First-principles data

According to HSE06-D3//r2SCAN+rVV10, Si2Cl6/hydroxylated wz-ZnO(0001) with a bridging OH coverage of 5.6 nm⁻² (coverage 0.92 per nm², reacted: split into Si2Cl5 (on O) and Cl (on Zn), 1 Si-Cl bond opened) (remark: not checked against measurements; the slab has an unscreened polarization field; other products may be lower) has a reactive adsorption energy from the gas (negative if exothermic) of -4.07 eV.

At the ωB97M-V//r2SCAN+rVV10 level, SiH(NMe2)3 adsorbed on bare GaN(10-10) (coverage 1.01 per nm², reacted: split into SiC4H13N2 (on Ga and N) and C2H6N (on Ga), 1 Si-N bond opened) (remark: not checked against measurements; other products may be lower) shows a reactive adsorption energy from the gas (negative if exothermic) of -3.73 eV.